Compound	Case	Method	Remark	Result
NiSi growth on Ni/Si-terminated NiSi(111) by thermal ALD with sequential pulses of Ni(iPr2DAD)2 and SiH4	doses: 10 Pa for 2 s then 100 Pa for 10 s, with 5 s purges, iPr-dad: 1,4-diisopropyl-1,4-diazabutadiene	a mean-field microkinetic model on RPBE//rev-vdW-DF2 (worse than guessing on published processes)	this model missed its lab check; growth from the precursor alone may be false; the model has no sink for the precursor's carbon, so any that stays limits growth; no growth of NiSi; that may be false, as this functional puts deposition too far uphill; not yet steady	net Ni atom uptake per ALD cycle at 200 °C 0.0088 atoms/nm²; net Si atom uptake per ALD cycle at 200 °C 0.011 atoms/nm²; net Ni atom uptake per ALD cycle at 300 °C 0.00 atoms/nm²; net Si atom uptake per ALD cycle at 300 °C 0.044 atoms/nm²
Ni(PF3)4/SiHCl3/H2 thermal ALD process for Ni2Si on Ni-terminated δ-Ni2Si(100) (indexed with b < a < c)	doses: 10 Pa for 2 s then 100 Pa for 10 s then 100 Pa for 10 s, with 5 s purges	a mean-field microkinetic model on rev-vdW-DF2 (worse than guessing on published processes)	this model missed its lab check; growth from the precursor alone may be false; unlimited, CVD-like growth from an endless supply of gas	net Ni atom uptake per ALD cycle at 200 °C 0.33 atoms/nm²; net Si atom uptake per ALD cycle at 200 °C 0.24 atoms/nm²; net Ni atom uptake per ALD cycle at 300 °C 0.33 atoms/nm²; net Si atom uptake per ALD cycle at 300 °C 0.16 atoms/nm²
thermal ALD of NiSi2 on Si-terminated NiSi2(111) from Ni(dmap)2, then SiH3N(CH3)2	doses: 10 Pa for 2 s then 100 Pa for 10 s, with 5 s purges, dmap: 1-dimethylamino-2-propoxide	a mean-field microkinetic model on RPBE//rev-vdW-DF2 (worse than guessing on published processes)	this model missed its lab check; growth from the precursor alone may be false; the model has no sink for the precursor's carbon, so any that stays limits growth; saturation is unsure, as dense layers rebuild the surface; no growth of NiSi2; that may be false, as this functional puts deposition too far uphill	net Ni atom uptake per ALD cycle at 100 °C 0.00 atoms/nm²; net Si atom uptake per ALD cycle at 100 °C 0.00 atoms/nm²; net Ni atom uptake per ALD cycle at 200 °C 0.00 atoms/nm²; net Si atom uptake per ALD cycle at 200 °C 0.00 atoms/nm²; net Ni atom uptake per ALD cycle at 300 °C 0.00 atoms/nm²; net Si atom uptake per ALD cycle at 300 °C 0.00 atoms/nm²